Calculated properties

We ran PBEsol on Mo6PtAg (Pm-3) and found that its computed VBM–CBM gap is 0.00 eV.

We ran HSEsol+SOC on InSnSb (P3m1, no. 156) (uniaxially strained by -0.75% along [0001]) and found that its computed VBM–CBM gap is 0.00 eV.

When CsRb5OTe2 (Cm, no. 8) is calculated with AK13, the computed VBM–CBM gap is 4.35 eV.

We ran TM on Ba3Hf2ZrO9 (P-3m1, no. 164) and found that its computed VBM–CBM gap is 3.51 eV.

We ran HSE06 on A15 Ta3Au (Pm-3n, no. 223) (uniaxially strained by -0.5% along [001]) and found that its computed VBM–CBM gap is 0.00 eV. In experiments on unstrained Ta3Au (A15, Pm-3n), the band gap is 0 eV (a metal, no gap).

When Ca3SnTe4 (I-42m, no. 121) is calculated with HSE06, the computed VBM–CBM gap is 1.73 eV.

We ran DD-r2SCANH on MgThIBr5 (Cm, no. 8) and found that its computed VBM–CBM gap is 5.47 eV.

We ran HLE17 on aluminum sulfide (Al2S3) (P3m1, no. 156) and found that its computed VBM–CBM gap is 2.89 eV. Experimentally, Al2S3 (wurtzite) has a band gap of 4.1 eV (298 K).

We ran HSE06 on CaCrMnP2 (I-4m2, no. 119) (remark: doubtful: it relaxed to a cell whose proportions differ from the given one's by over 8%) and found that its computed VBM–CBM gap is 0.00 eV.

When BaRhO6I (P312, no. 149) (shear strain of +6.75% between the [11-20] and [0001] directions) is calculated with HSE06, the computed VBM–CBM gap is 3.35 eV.

When wurtzite cadmium sulfide (uniaxially strained by +1% along [0001]) is calculated with B3PW91, the computed VBM–CBM gap is 2.48 eV. Experimentally, unstrained CdS (hexagonal, P63mc) has a band gap of 2.42 eV.

We ran r2SCAN on GaVO4 (Cmcm) and found that its computed VBM–CBM gap is 3.56 eV.